Computed values

Formula  Space group  System  Theory  Average distance between the defect P atom and 2 neighboring C atoms [Å]
4H-SiC  P63mc  P on Si's site next to Sc on Si's site, 4H polytype, charge +1, C1 symmetry  HSE06 at r2SCAN's lattice  1.781